First-principles data

[RPBE//rev-vdW-DF2] Ru(PF2)2(PF3)(a) → Ru(PF2)2(a) + PF3(a) on the ruthenium (0001) surface (remark: a ligand is bound by another atom than usual): energy barrier for the surface reaction from the adsorbed initial state = 0.44 eV
[transition-state theory with Eckart tunneling on PBE0-D3(BJ)//ωB97X-D3(BJ)] gas-phase reaction HfCl4 + Si(OH)(OSiH3)3 → Hf(OSi(OSiH3)3)Cl3 + HCl, second reactant: a molecular model of a lone silanol; surface modeled: silica (remark: not checked against measurements; another of the model's groups binds in the highest saddle, which may lie too low; overstated, as the saddle lies below the reactants): log₁₀[k∞(100 °C)/(cm³ molec⁻¹ s⁻¹)] = -14.3, log₁₀[k∞(200 °C)/(cm³ molec⁻¹ s⁻¹)] = -14.9, log₁₀[k∞(300 °C)/(cm³ molec⁻¹ s⁻¹)] = -15.2, log₁₀[k∞(400 °C)/(cm³ molec⁻¹ s⁻¹)] = -15.4
[vdW-DF2] CoCp(CO)2 adsorbed on bare W(110), undissociated, 0.88 molecules/nm² (remark: at best metastable, as a reacted form is lower in r2SCAN+rVV10): length of the shortest adsorbate-to-surface C-W bond = 2.15 Å
[HSE06] Ge (germanium), F interstitial (remark: an unsure finite-size correction; a charge may not be stable; a lower state may be missing; spin-orbit coupling matters here, and is left out; this method missed its lab check): (−1/+1) transition level above the valence band = 0.10 eV, (−1/+1) transition level below the conduction band = 0.66 eV
[r²SCAN ΔSCF on r²SCAN+rVV10 geometries] α-cristobalite SiO2(101) with 4.9 Q³ silanols/nm², N atom (in C16H41HfN4; bonded to 2 C and Hf; N-C 1.45 to 1.46 Å, N-Hf 2.03 Å; one of 2 alike) of reacted Hf(NEt2)4 (turned into C16H41HfN4 (with H from the slab, on O)), areal coverage of 0.61 per square nanometer (remark: not checked against measurements; other products may be lower): core-level N 1s binding-energy shift (relative to N bonded to 2 C and Hf in gaseous Hf(NEt2)4) = -0.13 eV, initial-state part of the N 1s shift (relative to N bonded to 2 C and Hf in gaseous Hf(NEt2)4) = 0.42 eV, final-state (screening) part of the N 1s shift (relative to N bonded to 2 C and Hf in gaseous Hf(NEt2)4) = -0.55 eV
[r²SCAN ΔSCF] amorphous In-Ga-Zn oxide (In:Ga:Zn = 5:1:3), O atom (neighbours Ga at 1.85 Å (which has 4 O), Zn at 1.97 Å (4 O), In at 2.24 Å (6 O), Zn at 2.47 Å (4 O)), defect-free, quenched sample 2 (remark: not checked against measurements; a learned potential made the glass): O 1s BE shift vs. mean O BE of the defect-free film = 0.45 eV
[ωB97M-V/C-PCM//B3LYP-D4] CH3C(O)OOH + SiH(OH)(AsH2)(SiH3) → CH3COOH + Si(OH)2(AsH2)(SiH3) (in water), undissociated solutes at 1 mol L⁻¹ in pure water, no explicit solvent molecules (remark: checked against only a few measurements): G(products) − G(reactants) at 25 °C = -435.3 kJ/mol
[LAK on r²SCAN geometries] amorphous In-Ga mixed oxide with a molar In-to-Ga ratio of 1:2, In atom (bonded to 5 O at 2.08 to 2.21 Å), defect-free, melt-quenched sample 2 (remark: such values missed their lab check, which had only other elements; a learned potential made the glass; the sign means little, as η is near 1): ¹¹⁵In NMR quadrupolar coupling parameter C_Q = -193 MHz
[r²SCAN+rVV10] clean GaN(10-10), neutral C atom on N's site, 1.32 nm² cell (remark: this method missed its lab check): segregation energy from the sixth atomic layer to the top atomic layer, negative if favourable = -0.79 eV, energy change on moving the atom from the sixth layer to the second layer = -0.56 eV, total-energy difference E_3rd layer − E_6th layer = -0.37 eV, energy of the atom in the fourth layer relative to the sixth layer = -0.11 eV
[RPBE] GaAs [F-43m], ordered alloy with P on 1 of 4 As sites, neutral Ga4As3P cell of symmetry P-43m, in shear on (111) along [11-2], other stresses relaxed: shear stress based on instantaneous area at a shear strain γ of 21% = 4.94 GPa, shear stress based on instantaneous area at a shear strain γ of 24.5% = 5.29 GPa, shear stress based on instantaneous area at a shear strain γ of 28% = 5.52 GPa, shear stress based on instantaneous area at a shear strain γ of 31.5% = 5.62 GPa, shear stress based on instantaneous area at a shear strain γ of 35% = 5.56 GPa, shear stress based on instantaneous area at a shear strain γ of 38.5% = 5.44 GPa
[HSE06] N dangling bond (backed by two Si) with Se in place of the N near the interface of Si4O5N2 on Si(001), 4.5 Å from interface 2 on the amorphous Si4O5N2 side (remark: one site in one model; shallow levels aren't counted): equilibrium charge state for any Fermi level position in the Si gap = 0.00 e
[HSE06] zircon (ZrSiO4), Zr vacancy, charge -3, spin 1/2, about Cs symmetry, nucleus: O with 1 Si at 1.69 Å and 1 Zr at 2.37 Å, with the most spin (remark: this charge is never the stable one; the state is in doubt): ¹⁷O hyperfine coupling (Axx + Ayy + Azz)/3 = -38.8 MHz, ¹⁷O anisotropic hfi parameter (A∥ − a)/2 = -130 MHz, electric quadrupole interaction constant eQV_zz/h of O-17 = -14.8 MHz, η_EFG = 0.35, site spin magnetisation (Voronoi-cell integration) = 0.888 electrons, l = 0 projected spin population in the atom's PAW sphere = 0.011 electrons